* MgMnSeTe (Pm): DFT (PBEsol) cell length a 6.869 Å, b lattice parameter 3.949 Å, length of lattice vector c 6.873 Å, mass density 5.406 g/cm³, average distance from each atom to its closest neighbor 2.738 Å, conventional unit cell angle β 109.6 degrees
* TaWSe4 (P-6m2): PBE+D3(BJ) cell length a 3.353 Å, length of lattice vector c 12.70 Å, mass density 9.143 g/cm³, average distance from each atom to its closest neighbor 2.565 Å; vs experiment: W0.50Ta0.50Se2 (alloy, CdCl2 type, R-3m): density 8.999 g/cm³ (powder, X-ray density)
* TiYSc2O6 (R32): DFT (PBE) cell length a 5.576 Å, length of lattice vector c 13.91 Å, mass density 4.292 g/cm³, average distance from each atom to its closest neighbor 2.017 Å, shortest bond length from Sc to its first coordination sphere 2.056 Å, maximum first-shell bond length around scandium 2.191 Å
* Ga2AlAs3 (I-4m2): DFT (PBEsol) cell length a 4.015 Å, length of lattice vector c 16.96 Å, mass density 4.750 g/cm³, average distance from each atom to its closest neighbor 2.455 Å
* Cs2TiCl6 (Fm-3m): DFT (PBEsol) (remark: doubtful) cell length a 10.20 Å; vs experiment: a = 10.24 Å (K2PtCl6 type (J1_1))
* LaBaPI2 (P-6m2), P = 6 GPa: rVV10 cell length a 4.570 Å, length of lattice vector c 10.85 Å, mass density 4.745 g/cm³, average distance from each atom to its closest neighbor 3.064 Å, mean bond length between the La site and its 3 nearest neighbours 2.639 Å
* Ca4Co13B4 (Cmmm): DFT (PBE) cell length a 12.07 Å, b lattice parameter 12.18 Å, length of lattice vector c 3.915 Å
* alpha-Sn (Fd-3m): DFT (r2SCAN) cell length a 6.568 Å, mass density 5.565 g/cm³, average distance from each atom to its closest neighbor 2.844 Å, shortest bond length from Sn to its first coordination sphere 2.844 Å, maximum first-shell bond length around tin 2.844 Å; vs experiment: a = 6.46 Å (diamond, gray tin), density 5.76 g/cm³ (gray)